| formula | symmetry | functional | formation energy per atom [eV atom⁻¹] |
|---|---|---|---|
| AuSnSb | P4222 | PBEsol | -0.06 |
| SiBiSe₃ | R3̄, no. 148 | PET-OMAD-S+D3(BJ) (machine-learned potential) | -0.39 |
| AgRb₂AsF₆ | Fm3̄m, no. 225 | PBEsol | -2.14 |
| Cu₂La₂O₅ | P4₂/m, no. 84 | r2SCAN | -2.34 |